* SrPtAu<sub>4</sub> (No. 187), on the lattice of SrPtCu4: DFT-r2SCAN density of states within about 0.2 eV of the Fermi energy 0.175 states/eV per atom
* Lu<sub>4</sub>NO<sub>3</sub> (No. 221): GAM density of states within about 0.2 eV of the Fermi energy 0.352 states/eV per atom, arithmetic mean of the Voigt and Reuss shear moduli 66.71 GPa, Young's modulus (Voigt–Reuss–Hill average) 169.8 GPa, second-order elastic constant C<sub>11</sub> 229.6 GPa, second-order elastic constant C<sub>12</sub> 71.74 GPa, second-order elastic constant C<sub>44</sub> 59.61 GPa
* orthorhombic Sc2PtAgAl4 (Amm2, No. 38): DFT-PBEsol density of states within about 0.2 eV of the Fermi energy 0.301 states/eV per atom
* rambergite (MnS): DFT-PBEsol (remark: not the ground state) density of states within about 0.2 eV of the Fermi energy 0.473 states/eV per atom, average electron speed at the Fermi level 1.806 10⁵ m/s, spin polarization P close to the Fermi level -48.98 %, maximum atom-resolved spin moment 4.283 μ_B, MCA energy (positive for easy-axis anisotropy) -0.009 meV/atom, MAE density (easy axis if positive) -0.064 MJ/m³ [lab value: ordered moment = 5 μB (wurtzite, for Mn)]
* AlB2-type MoB<sub>2</sub>, +3% biaxial strain in the (11-20) plane: r2SCAN-L density of states within about 0.2 eV of the Fermi energy 0.573 states/eV per atom, average electron speed at the Fermi level 5.687 10⁵ m/s, ΔE vs. the undeformed cell 28.32 meV/atom, average in-plane stress (tensile positive) 16.72 GPa
* PtPd<sub>2</sub>Te<sub>3</sub>Se<sub>3</sub> (No. 146): DFT (LDA) density of states within about 0.2 eV of the Fermi energy 0.435 states/eV per atom
* SnPtS<sub>2</sub>Te<sub>2</sub> (No. 10), +2.4% biaxial strain in the (001) plane, other dimensions held: DFT (LDA) density of states within about 0.2 eV of the Fermi energy 0.259 states/eV per atom, ΔE vs. the undeformed cell 9.499 meV/atom, average in-plane stress (tensile positive) 2.645 GPa
* LiAu<sub>2</sub>Al (No. 225), on the lattice of ZrAu2Al: LDA (VWN)+SOC density of states within about 0.2 eV of the Fermi energy 0.305 states/eV per atom, average electron speed at the Fermi level 11.16 10⁵ m/s
* TaPt<sub>2</sub>Se<sub>3</sub>Te<sub>3</sub> (No. 156): mBEEF density of states within about 0.2 eV of the Fermi energy 0.413 states/eV per atom
* Sn<sub>2</sub>C<sub>3</sub> (No. 160), at 2 GPa: SCAN density of states within about 0.2 eV of the Fermi energy 0.163 states/eV per atom
* MgZn<sub>8</sub> (No. 139): DFT-PBEsol density of states within about 0.2 eV of the Fermi energy 0.299 states/eV per atom
* half-Heusler NdNiBi: DFT-HSE06 density of states within about 0.2 eV of the Fermi energy 1.633 states/eV per atom, spin polarization P close to the Fermi level 88.18 %, maximum atom-resolved spin moment 3.325 μ_B
* Ir4ZnGa3 (R-3m): DFT-PBEsol density of states within about 0.2 eV of the Fermi energy 0.164 states/eV per atom
* Hf<sub>3</sub>NbC<sub>2</sub>N<sub>2</sub> (No. 166): DFT-r2SCAN (remark: doubtful: the k-mesh, or the interpolation on it, may be too coarse) density of states within about 0.2 eV of the Fermi energy 0.275 states/eV per atom
* CoPt<sub>3</sub>Ni<sub>4</sub> (No. 44): DFT (LDA) density of states within about 0.2 eV of the Fermi energy 1.495 states/eV per atom, spin polarization P close to the Fermi level -47.22 %, maximum atom-resolved spin moment 1.744 μ_B
* TaZrSTe<sub>3</sub> (No. 156): DFT-PBEsol density of states within about 0.2 eV of the Fermi energy 0.662 states/eV per atom
* RhCu<sub>5</sub> (No. 164): DFT (LDA) density of states within about 0.2 eV of the Fermi energy 0.552 states/eV per atom
* WOBr<sub>3</sub> (No. 12): r2SCAN+rVV10 density of states within about 0.2 eV of the Fermi energy 0.889 states/eV per atom
* T′-phase La<sub>2</sub>CuO<sub>4</sub>, +3.6% shear strain between [100] and [001]: DFT (LDA) density of states within about 0.2 eV of the Fermi energy 0.172 states/eV per atom, ΔE vs. the undeformed cell 2.943 meV/atom, shearing stress (τ) 1.893 GPa
* Pt2Pb3Se3Te2 (R-3m): DFT-PBEsol density of states within about 0.2 eV of the Fermi energy 0.502 states/eV per atom
* MgSn<sub>3</sub>N<sub>4</sub> (No. 221): HISS+SOC density of states within about 0.2 eV of the Fermi energy 0.166 states/eV per atom, arithmetic mean of the Voigt and Reuss shear moduli 100.6 GPa, Young's modulus (Voigt–Reuss–Hill average) 255.9 GPa, second-order elastic constant C<sub>11</sub> 298.4 GPa, second-order elastic constant C<sub>12</sub> 131.8 GPa, second-order elastic constant C<sub>44</sub> 114.1 GPa
* Hf3Ta2N5 (C2/m), +3.6% biaxial strain in the (001) plane, other dimensions held: DFT-PBEsol density of states within about 0.2 eV of the Fermi energy 0.321 states/eV per atom, ΔE vs. the undeformed cell 58.42 meV/atom, average in-plane stress (tensile positive) 21.61 GPa
* Sc<sub>4</sub>PtNi<sub>2</sub>Al (No. 166), -1% biaxial strain in the (0001) plane: r2SCAN+SOC density of states within about 0.2 eV of the Fermi energy 0.620 states/eV per atom
* GeCrF<sub>6</sub> (No. 166), on the lattice of GeWF6: DFT-PBEsol density of states within about 0.2 eV of the Fermi energy 0.321 states/eV per atom, spin polarization P close to the Fermi level 100 %, maximum atom-resolved spin moment 3.374 μ_B